Simulation summary

formula	space group	case	functional	remark	result	lab value
Ti2In3	P4/m	Zr substituting for Ti, 1 in 12	DFT-PBEsol	-	D(E) averaged from about 0.4 eV below to about 0.4 eV above EF 0.657 states/eV per atom	-
Y₄RuPt₃	#123	(110) face, 9.7 Å thick	DFT-r2SCAN	doubtful	D(E) averaged from about 0.2 eV below to about 0.2 eV above EF 0.558 states/eV per atom	-
Co₅Pt₆Ni	#71	-	DFT-PBEsol	-	E_f -0.08 eV/atom	-
Co₅Pd₃	#160	-	DFT-r2SCAN	-	magnetization M 1.31 μ_B/atom	-
BeCdHgS₃	#156	-	DFT-PBEsol	without LO-TO splitting	maximum zone-center phonon frequency (no LO-TO splitting) 599 1/cm	-
Pb3S2Se	P21/m	-	DFT-r2SCAN	-	calculated bandgap 0.69 eV	-
Sr6MgAg	I4/mmm	-	SOGGA	doubtful: it includes the strain energy of another functional's geometry	E_f -0.02 eV/atom	-
MgScGa	P-62m	(10-10) surface, 6.0 Å film	DFT-r2SCAN	-	work function Φ 3.13 eV	-
4H(b)-TaSe₂	-	-	DFT-r2SCAN	-	D(E) averaged from about 0.4 eV below to about 0.4 eV above EF 0.526 states/eV per atom	-
Pu2Pt2In	P4/mbm	-	optB86b-vdW	not the ground state	magnetization M 2.05 μ_B/atom	-
K₂HgSeTe	#11	(010) face, 9.1 Å thick	DFT-HSE06	-	mean nearest-neighbour (NN) spacing 2.801 Å; slab thickness between the outermost nuclei 7.418 Å; shortest interatomic distance d_min 2.404 Å	-
GeBi2Te4	R-3m	Be substituting for Ge, 1 in 4	DFT-HSE06	-	calculated largest gap near EF 1.106 eV; calculated energy of the lowest unoccupied state relative to the highest occupied state 1.106 eV	undoped GeBi2Te4 (R-3m): optical gap 0.23 eV (298 K)
YSc₂GaN	#123	-	DFT (LDA)	-	D(E) averaged from about 0.4 eV below to about 0.4 eV above EF 0.451 states/eV per atom	-
TaWN	#157	(10-10) face, 9.0 Å thick	DFT-r2SCAN	-	work function Φ 4.27 eV	-
Ru₂CoNiGe₄	#8	(010) face, 9.3 Å thick	DFT-HSE06	doubtful: it includes the strain energy of another functional's geometry	surface energy per unit area 1.78 J m-2	-
Ni₅GaBi	#123	Sn_Bi, 1 of 4 replaced	r²SCAN+SOC	doubtful: it includes the strain energy of another functional's geometry	energy of substitution -0.73 eV	-
Rb2PtBr2I4	I4/mmm	S substituting for Br, 1 in 8	r²SCAN+D3(BJ)	-	energy of substitution 2.00 eV	-
Mg₂SeI₂	#166	-	r²SCAN+D3(BJ)	-	average volume per atom 28.0 A^3/atom	-
TaSnSe₂	#194	(11-20) face, 5.1 Å thick	DFT-r2SCAN	-	surface energy per unit area 0.87 J m-2	-
Ba₂HfTe₄	#11	substitutional vanadium on the hafnium site, 1 of 4 replaced	DFT (LDA)	doubtful: it includes the strain energy of another functional's geometry	energy of substitution 1.78 eV	-
hexagonal WC	P-6m2	Pb substituting for W, 1 in 18	DFT-HSE06	-	D(E) averaged from about 0.4 eV below to about 0.4 eV above EF 0.145 states/eV per atom	-
Mo₅RuIrAl	#25	-	r²SCAN-L	-	D(E) averaged from about 0.4 eV below to about 0.4 eV above EF 0.637 states/eV per atom	-
NaBa₃Ru₂O₉	#164	Cs_Ba (site 1 of 2), 1 of 6 replaced	DFT-r2SCAN	-	D(E) averaged from about 0.4 eV below to about 0.4 eV above EF 0.605 states/eV per atom	-
CaTi2O4-type MgAl₂O₄	-	Mo_Al, 1 of 12 replaced	DFT-PBEsol	-	net magnetic moment of the simulation cell (spin only) 3 μ_B; maximum local spin moment 1.740 μ_B	-
Cd₃In₂GeO₈	#1	Ga_Cd (site 1 of 3), 1 of 6 replaced	DFT-PBEsol	-	calculated largest gap near EF 0.267 eV; calculated energy of the lowest unoccupied state relative to the highest occupied state 0.000 eV	-
Pb2SO4F2	C2/c	(001) surface, 16.4 Å film	DFT (LDA)	-	E_vac − E_VBM 5.79 eV	-
Sr₂PdPt₃Sb₄	#115	neutral Pd_Sb (site 3 of 3), supercell size: 30 atoms	DFT (LDA)	-	D(E) averaged from about 0.4 eV below to about 0.4 eV above EF 0.472 states/eV per atom	-
beta-PtO2	Pnnm	-	DFT-HSE06	doubtful: it includes the strain energy of another functional's geometry	E_f -0.49 eV/atom	PtO2 (phase not stated): formation enthalpy -134 kJ/mol, or -0.464 eV/atom (298 K)
Hf₃Mn₂Ir	#123	(101) face, 12.0 Å thick	DFT-HSE06	-	work function Φ 3.42 eV	-
In2Ga5Sb7	P1	Te substituting for Sb (site 5 of 7), 1 in 14	DFT-r2SCAN	-	cell length a 4.454 Å; lattice parameter b 7.699 Å; unit cell dimension c 13.31 Å; mean dopant-site bond length (CN = 4) 2.783 Å; volumetric strain based on volume per atom 1.621 %	-
Ta8Zn	I4/mmm	(110) surface, 13.6 Å film	DFT-HSE06	doubtful: it includes the strain energy of another functional's geometry	surface energy per unit area 2.80 J m-2	-
NbOBr₂	#2	atomically thin sheet, layer number N = 1	TM	-	E_vac − E_VBM 5.74 eV	-